Computed values

Formula  Space group  Functional  Remark  Energy of mixing from AgGaSe2 and NaGaSe2 in the I-42d structure [meV/atom]
NaAgGa2Se4  I-4  LDA  doubtful: the cell and its end members may not have kept one structure  14.34